DFT results

Ga4P3Sb (Amm2) | SCAN | theoretical smallest valence-to-conduction band gap at the same k-point: 0.477 eV
rhombohedral BaTiO3, (0001) in-plane biaxial strain of +3% | DFT-HSE06 | theoretical smallest valence-to-conduction band gap at the same k-point: 4.743 eV; vs experiment: unstrained BaTiO3 (P4mm): smallest direct gap = 3.05 eV (298 K, optical absorption)
TiSi2O6 (C2), -3.6% uniaxial strain along [010], other dimensions held | DFT-PBE | theoretical smallest valence-to-conduction band gap at the same k-point: 4.196 eV
Cd6SSe2Te3 (Cm) | HSE06@PBE | theoretical smallest valence-to-conduction band gap at the same k-point: 0.957 eV